| Formula | Case | Method | Remark | Ir 4f7/2 core-level binding energy (CLBE, Fermi-level reference, aligned to one measured peak) [eV] | Ir 4f7/2 relative binding energy (substrate line set to zero) [eV] |
|---|---|---|---|---|---|
| pristine Ir(111) | surface Ir atom (bonded to 9 Ir, and to Mg of the adsorbate; level with the adsorbate-free surface's top heavy atom; one of 2 alike) beside intact adsorbed MgCp2, coverage 0.98 per nm² | PBEsol ΔSCF on r2SCAN+rVV10 geometries | its lab check passed, but had no case like this; partly dissociated, with a bond stretched by over 18% | 60.28 | -0.53 |